Relaxed structures from a DFT study of Ir(Me-amd)(CO)2 adsorbed on Ir(111) precovered with 5.6 NH per nm²

They can include metastable forms and reference structures, such as a clean host or a free molecule. Learned potentials proposed many of the starting structures, and made any amorphous part.

A slab (C6H18Ir151N11O2), relaxed in rev-vdW-DF2 with the first 100 atoms held:
188
Lattice="13.643 0 0 -6.8215 11.8152 0 0 0 30" pbc="T T F"
Ir 1.364 0.788 6
Ir 4.093 0.788 6
Ir 6.821 0.788 6
Ir 9.55 0.788 6
Ir 12.279 0.788 6
Ir 0 3.151 6
Ir 2.729 3.151 6
Ir 5.457 3.151 6
Ir 8.186 3.151 6
Ir 10.914 3.151 6
Ir -1.364 5.514 6
Ir 1.364 5.514 6
Ir 4.093 5.514 6
Ir 6.822 5.514 6
Ir 9.55 5.514 6
Ir -2.729 7.877 6
Ir 0 7.877 6
Ir 2.729 7.877 6
Ir 5.457 7.877 6
Ir 8.186 7.877 6
Ir -4.093 10.24 6
Ir -1.364 10.24 6
Ir 1.364 10.24 6
Ir 4.093 10.24 6
Ir 6.822 10.24 6
Ir 0 0 8.228
Ir 2.729 0 8.228
Ir 5.457 0 8.228
Ir 8.186 0 8.228
Ir 10.914 0 8.228
Ir -1.364 2.363 8.228
Ir 1.364 2.363 8.228
Ir 4.093 2.363 8.228
Ir 6.822 2.363 8.228
Ir 9.55 2.363 8.228
Ir -2.729 4.726 8.228
Ir 0 4.726 8.228
Ir 2.729 4.726 8.228
Ir 5.457 4.726 8.228
Ir 8.186 4.726 8.228
Ir -4.093 7.089 8.228
Ir -1.364 7.089 8.228
Ir 1.364 7.089 8.228
Ir 4.093 7.089 8.228
Ir 6.821 7.089 8.228
Ir -5.457 9.452 8.228
Ir -2.729 9.452 8.228
Ir 0 9.452 8.228
Ir 2.729 9.452 8.228
Ir 5.457 9.452 8.228
Ir 0 1.575 10.456
Ir 2.729 1.575 10.456
Ir 5.457 1.575 10.456
Ir 8.186 1.575 10.456
Ir 10.914 1.575 10.456
Ir -1.364 3.938 10.456
Ir 1.364 3.938 10.456
Ir 4.093 3.938 10.456
Ir 6.822 3.938 10.456
Ir 9.55 3.938 10.456
Ir -2.729 6.301 10.456
Ir 0 6.301 10.456
Ir 2.729 6.301 10.456
Ir 5.457 6.301 10.456
Ir 8.186 6.301 10.456
Ir -4.093 8.665 10.456
Ir -1.364 8.665 10.456
Ir 1.364 8.665 10.456
Ir 4.093 8.665 10.456
Ir 6.821 8.665 10.456
Ir -5.457 11.027 10.456
Ir -2.729 11.027 10.456
Ir 0 11.027 10.456
Ir 2.729 11.027 10.456
Ir 5.457 11.027 10.456
Ir 1.364 0.788 12.684
Ir 4.093 0.788 12.684
Ir 6.821 0.788 12.684
Ir 9.55 0.788 12.684
Ir 12.279 0.788 12.684
Ir 0 3.151 12.684
Ir 2.729 3.151 12.684
Ir 5.457 3.151 12.684
Ir 8.186 3.151 12.684
Ir 10.914 3.151 12.684
Ir -1.364 5.514 12.684
Ir 1.364 5.514 12.684
Ir 4.093 5.514 12.684
Ir 6.822 5.514 12.684
Ir 9.55 5.514 12.684
Ir -2.729 7.877 12.684
Ir 0 7.877 12.684
Ir 2.729 7.877 12.684
Ir 5.457 7.877 12.684
Ir 8.186 7.877 12.684
Ir -4.093 10.24 12.684
Ir -1.364 10.24 12.684
Ir 1.364 10.24 12.684
Ir 4.093 10.24 12.684
Ir 6.822 10.24 12.684
Ir 0.002 0.008 14.887
Ir 5.45 0.002 14.901
Ir 1.376 2.358 14.892
Ir 4.105 2.365 14.924
Ir 6.82 2.357 14.927
Ir 9.553 2.368 14.883
Ir 12.273 2.369 14.909
Ir 0.004 4.74 14.908
Ir 2.719 4.72 14.892
Ir 5.465 4.725 14.903
Ir 8.187 4.736 14.869
Ir 10.92 4.711 14.909
Ir -1.371 7.092 14.865
Ir 1.352 7.095 14.935
Ir 4.088 7.1 14.901
Ir 6.824 7.094 14.933
Ir 9.551 7.081 14.916
Ir 5.456 9.442 14.918
Ir -5.449 9.451 14.879
Ir -2.725 9.459 14.933
Ir 0.004 9.462 14.918
Ir 2.719 9.46 14.894
Ir -4.087 11.801 14.929
Ir 1.359 11.802 14.908
Ir 4.09 11.808 14.912
Ir -0.001 1.573 17.099
Ir 2.755 1.554 17.087
Ir 5.485 1.636 17.141
Ir 8.188 1.552 17.103
Ir 10.91 1.561 17.12
Ir 1.382 3.912 17.149
Ir 4.076 3.92 17.149
Ir 6.835 3.927 17.109
Ir 9.542 3.939 17.116
Ir 2.72 6.239 17.118
Ir -2.714 6.282 17.101
Ir 5.412 6.314 17.144
Ir -4.035 8.624 17.14
Ir -1.388 8.682 17.117
Ir 4.078 8.67 17.113
Ir -2.782 10.961 17.148
Ir 5.496 11.05 17.092
Ir -5.455 11.076 17.145
Ir 8.169 6.279 17.197
Ir 1.371 8.695 17.209
Ir 2.708 11.025 17.238
Ir -0.114 11.09 17.236
Ir -1.426 3.861 17.27
Ir 0.056 6.29 17.283
Ir 6.77 8.636 17.293
N 9.554 0.852 18.434
N 0.066 3.072 18.426
N 8.182 4.651 18.43
N -1.428 5.509 18.431
N 4.076 5.494 18.425
N -0.044 7.946 18.435
N 8.261 7.871 18.435
N 6.81 10.33 18.426
N 2.795 9.413 18.466
N 5.643 1.205 19.213
N -2.315 11.06 19.221
C -0.889 11.543 19.175
H 4.032 5.481 19.448
H 6.794 10.394 19.449
H 9.612 0.873 19.458
H 0.075 3.045 19.451
H 8.181 4.655 19.456
H -1.449 5.512 19.456
H 8.258 7.837 19.461
H -0.01 7.919 19.461
H 2.795 9.406 19.492
Ir 3.619 1.072 19.72
H 7.546 2.014 19.725
H -2.093 9.005 19.748
H 6.149 3.093 19.943
H -3.704 9.706 19.987
C 6.495 2.056 20.055
C -2.629 9.909 20.078
H 0.097 9.957 20.246
H 0.987 11.486 20.229
C -0.015 11.046 20.31
C 1.973 0.499 20.371
C 3.295 2.788 20.366
O 1.009 0.106 20.894
O 3.152 3.818 20.89
H 6.414 1.759 21.112
H -2.393 10.135 21.13
H -0.433 11.298 21.302

A slab (C6H18Ir151N11O2), relaxed in rev-vdW-DF2 with the first 100 atoms held:
188
Lattice="13.643 0 0 -6.8215 11.8152 0 0 0 30" pbc="T T F"
Ir 1.364 0.788 6
Ir 4.093 0.788 6
Ir 6.821 0.788 6
Ir 9.55 0.788 6
Ir 12.279 0.788 6
Ir 0 3.151 6
Ir 2.729 3.151 6
Ir 5.457 3.151 6
Ir 8.186 3.151 6
Ir 10.914 3.151 6
Ir -1.364 5.514 6
Ir 1.364 5.514 6
Ir 4.093 5.514 6
Ir 6.822 5.514 6
Ir 9.55 5.514 6
Ir -2.729 7.877 6
Ir 0 7.877 6
Ir 2.729 7.877 6
Ir 5.457 7.877 6
Ir 8.186 7.877 6
Ir -4.093 10.24 6
Ir -1.364 10.24 6
Ir 1.364 10.24 6
Ir 4.093 10.24 6
Ir 6.822 10.24 6
Ir 0 0 8.228
Ir 2.729 0 8.228
Ir 5.457 0 8.228
Ir 8.186 0 8.228
Ir 10.914 0 8.228
Ir -1.364 2.363 8.228
Ir 1.364 2.363 8.228
Ir 4.093 2.363 8.228
Ir 6.822 2.363 8.228
Ir 9.55 2.363 8.228
Ir -2.729 4.726 8.228
Ir 0 4.726 8.228
Ir 2.729 4.726 8.228
Ir 5.457 4.726 8.228
Ir 8.186 4.726 8.228
Ir -4.093 7.089 8.228
Ir -1.364 7.089 8.228
Ir 1.364 7.089 8.228
Ir 4.093 7.089 8.228
Ir 6.821 7.089 8.228
Ir -5.457 9.452 8.228
Ir -2.729 9.452 8.228
Ir 0 9.452 8.228
Ir 2.729 9.452 8.228
Ir 5.457 9.452 8.228
Ir 0 1.575 10.456
Ir 2.729 1.575 10.456
Ir 5.457 1.575 10.456
Ir 8.186 1.575 10.456
Ir 10.914 1.575 10.456
Ir -1.364 3.938 10.456
Ir 1.364 3.938 10.456
Ir 4.093 3.938 10.456
Ir 6.822 3.938 10.456
Ir 9.55 3.938 10.456
Ir -2.729 6.301 10.456
Ir 0 6.301 10.456
Ir 2.729 6.301 10.456
Ir 5.457 6.301 10.456
Ir 8.186 6.301 10.456
Ir -4.093 8.665 10.456
Ir -1.364 8.665 10.456
Ir 1.364 8.665 10.456
Ir 4.093 8.665 10.456
Ir 6.821 8.665 10.456
Ir -5.457 11.027 10.456
Ir -2.729 11.027 10.456
Ir 0 11.027 10.456
Ir 2.729 11.027 10.456
Ir 5.457 11.027 10.456
Ir 1.364 0.788 12.684
Ir 4.093 0.788 12.684
Ir 6.821 0.788 12.684
Ir 9.55 0.788 12.684
Ir 12.279 0.788 12.684
Ir 0 3.151 12.684
Ir 2.729 3.151 12.684
Ir 5.457 3.151 12.684
Ir 8.186 3.151 12.684
Ir 10.914 3.151 12.684
Ir -1.364 5.514 12.684
Ir 1.364 5.514 12.684
Ir 4.093 5.514 12.684
Ir 6.822 5.514 12.684
Ir 9.55 5.514 12.684
Ir -2.729 7.877 12.684
Ir 0 7.877 12.684
Ir 2.729 7.877 12.684
Ir 5.457 7.877 12.684
Ir 8.186 7.877 12.684
Ir -4.093 10.24 12.684
Ir -1.364 10.24 12.684
Ir 1.364 10.24 12.684
Ir 4.093 10.24 12.684
Ir 6.822 10.24 12.684
Ir 0.003 0.009 14.89
Ir 5.45 0 14.904
Ir 1.374 2.354 14.887
Ir 4.108 2.362 14.924
Ir 6.822 2.352 14.929
Ir 9.553 2.385 14.905
Ir 12.271 2.365 14.916
Ir -0.001 4.729 14.914
Ir 2.723 4.715 14.891
Ir 5.463 4.724 14.901
Ir 8.188 4.737 14.878
Ir 10.918 4.716 14.885
Ir -1.371 7.086 14.883
Ir 1.37 7.097 14.897
Ir 4.093 7.1 14.894
Ir 6.819 7.097 14.928
Ir 9.551 7.083 14.908
Ir 5.456 9.443 14.92
Ir -5.452 9.453 14.882
Ir -2.724 9.459 14.935
Ir 0.003 9.461 14.922
Ir 2.718 9.46 14.897
Ir -4.089 11.8 14.932
Ir 1.356 11.801 14.911
Ir 4.088 11.806 14.907
Ir 10.903 1.532 17.121
Ir 0.005 1.577 17.122
Ir 2.754 1.56 17.088
Ir 5.477 1.626 17.142
Ir 8.194 1.554 17.111
Ir 1.367 3.927 17.125
Ir 4.073 3.916 17.147
Ir 6.829 3.921 17.081
Ir 2.722 6.24 17.119
Ir -2.701 6.281 17.105
Ir 0.042 6.325 17.102
Ir 5.403 6.321 17.133
Ir -4.048 8.631 17.145
Ir -1.393 8.642 17.122
Ir 4.07 8.666 17.114
Ir -2.781 10.961 17.145
Ir 5.494 11.055 17.093
Ir -1.346 3.918 17.223
Ir 8.13 6.3 17.202
Ir 1.349 8.676 17.241
Ir 2.7 11.01 17.244
Ir -5.455 11.078 17.151
Ir -0.118 11.082 17.237
Ir 9.562 3.937 17.266
Ir 6.762 8.646 17.294
N 9.548 0.829 18.443
N 0.077 3.105 18.437
N 8.08 4.686 18.44
N 4.075 5.494 18.421
N -0.065 7.838 18.436
N 8.253 7.888 18.444
N 6.803 10.337 18.428
N -2.674 4.793 18.457
N 2.788 9.403 18.471
N 5.638 1.196 19.213
N -2.314 11.047 19.221
C -0.89 11.534 19.176
H 4.02 5.49 19.444
H 9.602 0.854 19.467
H 0.087 3.1 19.462
H 8.077 4.697 19.467
H -2.668 4.787 19.483
H -0.046 7.777 19.459
H 8.246 7.863 19.47
H 2.797 9.406 19.497
H 6.782 10.398 19.451
Ir 3.614 1.054 19.72
H 7.537 2.015 19.721
H -2.077 8.994 19.744
H 6.132 3.084 19.946
H -3.695 9.682 19.982
C 6.486 2.05 20.054
C -2.622 9.893 20.075
H 0.102 9.946 20.235
H 0.986 11.479 20.227
C -0.014 11.035 20.307
C 1.976 0.468 20.379
C 3.279 2.771 20.362
O 1.022 0.062 20.909
O 3.128 3.802 20.881
H 6.409 1.749 21.111
H -2.389 10.118 21.128
H -0.432 11.281 21.3

A slab (C6H18Ir151N11O2), relaxed in rev-vdW-DF2 with the first 100 atoms held:
188
Lattice="13.643 0 0 -6.8215 11.8152 0 0 0 30" pbc="T T F"
Ir 1.364 0.788 6
Ir 4.093 0.788 6
Ir 6.821 0.788 6
Ir 9.55 0.788 6
Ir 12.279 0.788 6
Ir 0 3.151 6
Ir 2.729 3.151 6
Ir 5.457 3.151 6
Ir 8.186 3.151 6
Ir 10.914 3.151 6
Ir -1.364 5.514 6
Ir 1.364 5.514 6
Ir 4.093 5.514 6
Ir 6.822 5.514 6
Ir 9.55 5.514 6
Ir -2.729 7.877 6
Ir 0 7.877 6
Ir 2.729 7.877 6
Ir 5.457 7.877 6
Ir 8.186 7.877 6
Ir -4.093 10.24 6
Ir -1.364 10.24 6
Ir 1.364 10.24 6
Ir 4.093 10.24 6
Ir 6.822 10.24 6
Ir 0 0 8.228
Ir 2.729 0 8.228
Ir 5.457 0 8.228
Ir 8.186 0 8.228
Ir 10.914 0 8.228
Ir -1.364 2.363 8.228
Ir 1.364 2.363 8.228
Ir 4.093 2.363 8.228
Ir 6.822 2.363 8.228
Ir 9.55 2.363 8.228
Ir -2.729 4.726 8.228
Ir 0 4.726 8.228
Ir 2.729 4.726 8.228
Ir 5.457 4.726 8.228
Ir 8.186 4.726 8.228
Ir -4.093 7.089 8.228
Ir -1.364 7.089 8.228
Ir 1.364 7.089 8.228
Ir 4.093 7.089 8.228
Ir 6.821 7.089 8.228
Ir -5.457 9.452 8.228
Ir -2.729 9.452 8.228
Ir 0 9.452 8.228
Ir 2.729 9.452 8.228
Ir 5.457 9.452 8.228
Ir 0 1.575 10.456
Ir 2.729 1.575 10.456
Ir 5.457 1.575 10.456
Ir 8.186 1.575 10.456
Ir 10.914 1.575 10.456
Ir -1.364 3.938 10.456
Ir 1.364 3.938 10.456
Ir 4.093 3.938 10.456
Ir 6.822 3.938 10.456
Ir 9.55 3.938 10.456
Ir -2.729 6.301 10.456
Ir 0 6.301 10.456
Ir 2.729 6.301 10.456
Ir 5.457 6.301 10.456
Ir 8.186 6.301 10.456
Ir -4.093 8.665 10.456
Ir -1.364 8.665 10.456
Ir 1.364 8.665 10.456
Ir 4.093 8.665 10.456
Ir 6.821 8.665 10.456
Ir -5.457 11.027 10.456
Ir -2.729 11.027 10.456
Ir 0 11.027 10.456
Ir 2.729 11.027 10.456
Ir 5.457 11.027 10.456
Ir 1.364 0.788 12.684
Ir 4.093 0.788 12.684
Ir 6.821 0.788 12.684
Ir 9.55 0.788 12.684
Ir 12.279 0.788 12.684
Ir 0 3.151 12.684
Ir 2.729 3.151 12.684
Ir 5.457 3.151 12.684
Ir 8.186 3.151 12.684
Ir 10.914 3.151 12.684
Ir -1.364 5.514 12.684
Ir 1.364 5.514 12.684
Ir 4.093 5.514 12.684
Ir 6.822 5.514 12.684
Ir 9.55 5.514 12.684
Ir -2.729 7.877 12.684
Ir 0 7.877 12.684
Ir 2.729 7.877 12.684
Ir 5.457 7.877 12.684
Ir 8.186 7.877 12.684
Ir -4.093 10.24 12.684
Ir -1.364 10.24 12.684
Ir 1.364 10.24 12.684
Ir 4.093 10.24 12.684
Ir 6.822 10.24 12.684
Ir -0.002 0.011 14.889
Ir 5.452 0.001 14.894
Ir 1.373 2.358 14.89
Ir 4.108 2.362 14.919
Ir 6.82 2.361 14.93
Ir 9.554 2.37 14.883
Ir 12.272 2.369 14.911
Ir 0.004 4.731 14.884
Ir 2.72 4.723 14.889
Ir 5.462 4.733 14.928
Ir 8.186 4.736 14.872
Ir 10.919 4.712 14.913
Ir -1.36 7.087 14.87
Ir 1.364 7.097 14.917
Ir 4.084 7.094 14.896
Ir 6.82 7.089 14.944
Ir 9.55 7.076 14.908
Ir 5.451 9.442 14.927
Ir 8.179 9.45 14.905
Ir -2.736 9.461 14.915
Ir 0.011 9.461 14.907
Ir 2.732 9.46 14.896
Ir -4.089 11.805 14.922
Ir 1.36 11.805 14.898
Ir 4.088 11.808 14.921
Ir -1.366 8.683 17.047
Ir 8.185 1.546 17.105
Ir -0.008 1.587 17.106
Ir 2.76 1.558 17.084
Ir 5.488 1.617 17.137
Ir 10.905 1.574 17.121
Ir 1.376 3.905 17.147
Ir 4.055 3.89 17.12
Ir 6.841 3.927 17.114
Ir 9.553 3.928 17.124
Ir 2.636 6.244 17.14
Ir -2.68 6.302 17.106
Ir -4.022 8.623 17.108
Ir 1.313 8.644 17.114
Ir -5.445 11.11 17.133
Ir 5.481 11.08 17.11
Ir 0.031 6.344 17.182
Ir 8.213 6.255 17.205
Ir 4.024 8.695 17.222
Ir -2.777 10.964 17.153
Ir -0.116 11.047 17.23
Ir 2.696 11.022 17.23
Ir -1.426 3.891 17.309
Ir 5.416 6.243 17.253
Ir 6.855 8.682 17.361
N 9.548 0.849 18.433
N 0.068 3.086 18.435
N 8.198 4.629 18.441
N 3.97 5.418 18.416
N -1.353 5.592 18.43
N 5.373 7.856 18.448
N 6.836 10.416 18.435
N 8.356 7.845 18.453
N 2.594 9.412 18.46
N 5.641 1.172 19.206
N -2.274 11.002 19.221
C -0.864 11.515 19.167
H 3.94 5.389 19.44
H 9.596 0.87 19.457
H 0.106 3.051 19.459
H 8.206 4.628 19.467
H -1.363 5.616 19.454
H 5.337 7.841 19.475
H 8.381 7.809 19.48
H 2.585 9.404 19.486
H 6.837 10.478 19.459
H -1.92 8.946 19.627
Ir 3.623 0.985 19.727
H 7.528 2.008 19.728
H 6.114 3.064 19.947
H -3.575 9.532 19.927
C -2.514 9.797 20.016
C 6.475 2.032 20.055
H 0.159 9.935 20.206
H 1.019 11.487 20.208
C 0.027 11.023 20.29
C 2.006 0.371 20.409
C 3.282 2.697 20.373
O 3.14 3.732 20.887
O -5.755 11.759 20.952
H 6.396 1.727 21.11
H -2.268 9.975 21.075
H -0.391 11.258 21.286

A slab (C6H18Ir151N11O2), relaxed in rev-vdW-DF2 with the first 100 atoms held:
188
Lattice="13.643 0 0 -6.8215 11.8152 0 0 0 30" pbc="T T F"
Ir 1.364 0.788 6
Ir 4.093 0.788 6
Ir 6.821 0.788 6
Ir 9.55 0.788 6
Ir 12.279 0.788 6
Ir 0 3.151 6
Ir 2.729 3.151 6
Ir 5.457 3.151 6
Ir 8.186 3.151 6
Ir 10.914 3.151 6
Ir -1.364 5.514 6
Ir 1.364 5.514 6
Ir 4.093 5.514 6
Ir 6.822 5.514 6
Ir 9.55 5.514 6
Ir -2.729 7.877 6
Ir 0 7.877 6
Ir 2.729 7.877 6
Ir 5.457 7.877 6
Ir 8.186 7.877 6
Ir -4.093 10.24 6
Ir -1.364 10.24 6
Ir 1.364 10.24 6
Ir 4.093 10.24 6
Ir 6.822 10.24 6
Ir 0 0 8.228
Ir 2.729 0 8.228
Ir 5.457 0 8.228
Ir 8.186 0 8.228
Ir 10.914 0 8.228
Ir -1.364 2.363 8.228
Ir 1.364 2.363 8.228
Ir 4.093 2.363 8.228
Ir 6.822 2.363 8.228
Ir 9.55 2.363 8.228
Ir -2.729 4.726 8.228
Ir 0 4.726 8.228
Ir 2.729 4.726 8.228
Ir 5.457 4.726 8.228
Ir 8.186 4.726 8.228
Ir -4.093 7.089 8.228
Ir -1.364 7.089 8.228
Ir 1.364 7.089 8.228
Ir 4.093 7.089 8.228
Ir 6.821 7.089 8.228
Ir -5.457 9.452 8.228
Ir -2.729 9.452 8.228
Ir 0 9.452 8.228
Ir 2.729 9.452 8.228
Ir 5.457 9.452 8.228
Ir 0 1.575 10.456
Ir 2.729 1.575 10.456
Ir 5.457 1.575 10.456
Ir 8.186 1.575 10.456
Ir 10.914 1.575 10.456
Ir -1.364 3.938 10.456
Ir 1.364 3.938 10.456
Ir 4.093 3.938 10.456
Ir 6.822 3.938 10.456
Ir 9.55 3.938 10.456
Ir -2.729 6.301 10.456
Ir 0 6.301 10.456
Ir 2.729 6.301 10.456
Ir 5.457 6.301 10.456
Ir 8.186 6.301 10.456
Ir -4.093 8.665 10.456
Ir -1.364 8.665 10.456
Ir 1.364 8.665 10.456
Ir 4.093 8.665 10.456
Ir 6.821 8.665 10.456
Ir -5.457 11.027 10.456
Ir -2.729 11.027 10.456
Ir 0 11.027 10.456
Ir 2.729 11.027 10.456
Ir 5.457 11.027 10.456
Ir 1.364 0.788 12.684
Ir 4.093 0.788 12.684
Ir 6.821 0.788 12.684
Ir 9.55 0.788 12.684
Ir 12.279 0.788 12.684
Ir 0 3.151 12.684
Ir 2.729 3.151 12.684
Ir 5.457 3.151 12.684
Ir 8.186 3.151 12.684
Ir 10.914 3.151 12.684
Ir -1.364 5.514 12.684
Ir 1.364 5.514 12.684
Ir 4.093 5.514 12.684
Ir 6.822 5.514 12.684
Ir 9.55 5.514 12.684
Ir -2.729 7.877 12.684
Ir 0 7.877 12.684
Ir 2.729 7.877 12.684
Ir 5.457 7.877 12.684
Ir 8.186 7.877 12.684
Ir -4.093 10.24 12.684
Ir -1.364 10.24 12.684
Ir 1.364 10.24 12.684
Ir 4.093 10.24 12.684
Ir 6.822 10.24 12.684
Ir 0.003 -0.001 14.882
Ir 5.455 0.004 14.894
Ir 10.903 0.013 14.915
Ir -1.359 2.37 14.896
Ir 1.365 2.363 14.921
Ir 4.099 2.353 14.898
Ir 6.811 2.365 14.917
Ir 9.561 2.36 14.881
Ir -2.716 4.732 14.908
Ir -0.008 4.731 14.893
Ir 2.717 4.728 14.906
Ir 5.462 4.731 14.887
Ir 8.193 4.728 14.911
Ir -1.363 7.084 14.906
Ir 1.364 7.092 14.928
Ir 4.092 7.094 14.884
Ir 6.82 7.093 14.929
Ir 9.537 7.088 14.869
Ir 8.185 9.445 14.855
Ir -0.005 9.459 14.899
Ir 2.713 9.453 14.889
Ir -4.082 11.799 14.925
Ir 1.354 11.804 14.901
Ir -2.748 9.445 14.968
Ir 5.424 9.445 14.951
Ir 8.184 1.572 17.041
Ir 2.714 1.583 17.09
Ir 1.4 3.918 17.122
Ir 4.056 3.894 17.054
Ir 6.835 3.921 17.106
Ir 9.566 3.893 17.088
Ir -2.764 6.323 17.07
Ir 2.787 6.272 17.105
Ir -1.337 8.685 17.108
Ir 6.816 8.721 17.118
Ir -5.431 11.037 17.105
Ir 5.46 11.048 17.107
Ir 2.688 11.061 17.103
Ir 0.062 1.545 17.154
Ir 5.487 1.647 17.168
Ir -1.347 3.984 17.247
Ir 0.021 6.29 17.228
Ir 5.48 6.3 17.228
Ir 8.21 6.27 17.24
Ir 1.345 8.705 17.231
Ir -2.704 11.009 17.163
Ir -0.057 11.131 17.227
Ir 10.879 1.547 17.309
Ir -4.053 8.68 17.28
Ir 4.139 8.699 17.277
N 12.372 0.737 18.434
N 8.125 9.53 18.423
N 2.725 9.575 18.438
N 10.86 3.212 18.462
N 0.121 4.675 18.461
N 6.828 5.427 18.455
N -4.006 7.032 18.474
N 4.062 7.036 18.454
N -0.049 7.894 18.459
N 5.782 1.235 19.228
N -2.23 11.127 19.232
C -0.791 11.574 19.177
H 8.066 9.553 19.447
H 12.416 0.711 19.458
H 10.843 3.228 19.487
H 0.159 4.671 19.486
H 6.82 5.446 19.481
H -3.997 7.02 19.501
H 4.063 7.014 19.48
H -0.027 7.855 19.485
H 2.728 9.58 19.464
H 7.749 1.952 19.602
Ir 3.755 1.186 19.688
H -2.026 9.084 19.79
H 6.421 3.1 19.911
C 6.72 2.048 20.003
H -3.614 9.819 20.097
C -2.535 10.004 20.124
H 0.182 9.958 20.217
H 1.108 11.469 20.172
C 2.081 0.672 20.321
C 3.467 2.937 20.273
C 0.099 11.05 20.287
O 1.094 0.301 20.815
O 3.341 3.988 20.753
H 6.7 1.752 21.064
H -2.249 10.246 21.16
H -0.283 11.31 21.291

A slab (C6H18Ir151N11O2), relaxed in rev-vdW-DF2 with the first 100 atoms held:
188
Lattice="13.643 0 0 -6.8215 11.8152 0 0 0 30" pbc="T T F"
Ir 1.364 0.788 6
Ir 4.093 0.788 6
Ir 6.821 0.788 6
Ir 9.55 0.788 6
Ir 12.279 0.788 6
Ir 0 3.151 6
Ir 2.729 3.151 6
Ir 5.457 3.151 6
Ir 8.186 3.151 6
Ir 10.914 3.151 6
Ir -1.364 5.514 6
Ir 1.364 5.514 6
Ir 4.093 5.514 6
Ir 6.822 5.514 6
Ir 9.55 5.514 6
Ir -2.729 7.877 6
Ir 0 7.877 6
Ir 2.729 7.877 6
Ir 5.457 7.877 6
Ir 8.186 7.877 6
Ir -4.093 10.24 6
Ir -1.364 10.24 6
Ir 1.364 10.24 6
Ir 4.093 10.24 6
Ir 6.822 10.24 6
Ir 0 0 8.228
Ir 2.729 0 8.228
Ir 5.457 0 8.228
Ir 8.186 0 8.228
Ir 10.914 0 8.228
Ir -1.364 2.363 8.228
Ir 1.364 2.363 8.228
Ir 4.093 2.363 8.228
Ir 6.822 2.363 8.228
Ir 9.55 2.363 8.228
Ir -2.729 4.726 8.228
Ir 0 4.726 8.228
Ir 2.729 4.726 8.228
Ir 5.457 4.726 8.228
Ir 8.186 4.726 8.228
Ir -4.093 7.089 8.228
Ir -1.364 7.089 8.228
Ir 1.364 7.089 8.228
Ir 4.093 7.089 8.228
Ir 6.821 7.089 8.228
Ir -5.457 9.452 8.228
Ir -2.729 9.452 8.228
Ir 0 9.452 8.228
Ir 2.729 9.452 8.228
Ir 5.457 9.452 8.228
Ir 0 1.575 10.456
Ir 2.729 1.575 10.456
Ir 5.457 1.575 10.456
Ir 8.186 1.575 10.456
Ir 10.914 1.575 10.456
Ir -1.364 3.938 10.456
Ir 1.364 3.938 10.456
Ir 4.093 3.938 10.456
Ir 6.822 3.938 10.456
Ir 9.55 3.938 10.456
Ir -2.729 6.301 10.456
Ir 0 6.301 10.456
Ir 2.729 6.301 10.456
Ir 5.457 6.301 10.456
Ir 8.186 6.301 10.456
Ir -4.093 8.665 10.456
Ir -1.364 8.665 10.456
Ir 1.364 8.665 10.456
Ir 4.093 8.665 10.456
Ir 6.821 8.665 10.456
Ir -5.457 11.027 10.456
Ir -2.729 11.027 10.456
Ir 0 11.027 10.456
Ir 2.729 11.027 10.456
Ir 5.457 11.027 10.456
Ir 1.364 0.788 12.684
Ir 4.093 0.788 12.684
Ir 6.821 0.788 12.684
Ir 9.55 0.788 12.684
Ir 12.279 0.788 12.684
Ir 0 3.151 12.684
Ir 2.729 3.151 12.684
Ir 5.457 3.151 12.684
Ir 8.186 3.151 12.684
Ir 10.914 3.151 12.684
Ir -1.364 5.514 12.684
Ir 1.364 5.514 12.684
Ir 4.093 5.514 12.684
Ir 6.822 5.514 12.684
Ir 9.55 5.514 12.684
Ir -2.729 7.877 12.684
Ir 0 7.877 12.684
Ir 2.729 7.877 12.684
Ir 5.457 7.877 12.684
Ir 8.186 7.877 12.684
Ir -4.093 10.24 12.684
Ir -1.364 10.24 12.684
Ir 1.364 10.24 12.684
Ir 4.093 10.24 12.684
Ir 6.822 10.24 12.684
Ir 13.639 0 14.846
Ir 2.735 0 14.921
Ir 8.187 0.009 14.894
Ir 1.368 2.361 14.924
Ir 4.092 2.372 14.891
Ir 6.816 2.362 14.921
Ir 9.548 2.367 14.872
Ir 12.279 2.354 14.927
Ir -0.002 4.727 14.857
Ir 2.725 4.736 14.924
Ir 5.454 4.725 14.853
Ir 8.184 4.718 14.925
Ir 10.915 4.718 14.912
Ir -4.093 7.096 14.89
Ir -1.368 7.084 14.925
Ir 1.354 7.095 14.918
Ir 4.103 7.087 14.896
Ir 6.828 7.073 14.902
Ir -0.002 9.439 14.925
Ir -5.456 9.452 14.908
Ir -2.726 9.458 14.878
Ir 2.732 9.455 14.883
Ir 5.458 9.454 14.921
Ir -1.359 11.808 14.918
Ir 4.091 11.812 14.932
Ir 0.002 1.57 17.118
Ir 8.152 1.604 17.133
Ir 10.898 1.576 17.121
Ir -1.318 3.91 17.126
Ir 6.77 3.911 17.126
Ir -2.732 6.293 17.138
Ir 2.73 6.31 17.115
Ir -1.378 8.625 17.135
Ir 6.826 8.615 17.066
Ir -4.132 8.701 17.148
Ir -5.494 11.002 17.127
Ir 0.045 11.036 17.12
Ir 5.502 1.539 17.158
Ir 2.743 1.607 17.156
Ir 1.419 3.908 17.16
Ir 9.553 3.939 17.232
Ir 4.06 3.976 17.158
Ir -0.037 6.31 17.15
Ir 5.499 6.31 17.15
Ir 8.19 6.34 17.161
Ir 4.157 8.655 17.17
Ir -2.737 11.022 17.223
Ir 2.758 11.027 17.162
Ir 5.403 11 17.165
Ir 1.316 8.634 17.301
N 4.101 0.846 18.431
N 9.539 2.289 18.432
N 0.035 4.718 18.389
N 5.45 4.734 18.408
N 9.545 5.576 18.438
N 2.802 7.824 18.427
N -2.723 9.377 18.43
N 1.369 10.318 18.444
N 6.802 11.811 18.365
H 0.044 0.081 19.415
H 0.026 4.681 19.413
H 5.448 4.726 19.432
H 4.097 0.861 19.456
H 9.54 2.268 19.457
H 9.552 5.58 19.462
H 2.802 7.789 19.451
H -2.721 9.365 19.455
H 1.344 10.341 19.468
H 5.162 8.602 19.837
H 8.353 9.087 20.096
H 3.804 11.578 20.08
C 5.181 8.667 20.943
C 8.173 9.088 21.189
C 3.91 11.428 21.173
O -0.574 3.212 21.339
H 5.716 7.786 21.321
H 4.146 8.646 21.31
C 5.86 9.923 21.356
C 2.052 0.775 21.54
O 3.191 0.994 21.487
C -0.243 2.107 21.461
H 7.874 8.068 21.482
H 3.217 10.626 21.48
N 5.271 11.114 21.546
Ir 0.257 0.321 21.573
N 7.175 10.062 21.575
H 10.423 0.533 21.688
H -4.527 9.321 21.704
